O/Pd(111) (1 L O2 at 700 K) by kinetic Monte Carlo on the mean of r²SCAN and BEEF-vdW => oxygen coverage 0.00 ML
oxygen on Os(0001), after 1.38 L of O2 at 350 K by kinetic Monte Carlo on BEEF-vdW (VASP) => oxygen coverage 0.29 ML
O/Ru(0001) (1000 L O2 at 250 K) by kinetic Monte Carlo on the mean of r²SCAN and BEEF-vdW => oxygen coverage 0.79 ML
monolayer Mo/W(110) surface with oxygen adsorbed from 114 L of O2 at 400 K by kinetic Monte Carlo on r²SCAN (VASP, runs: 128) => oxygen coverage 0.77 ML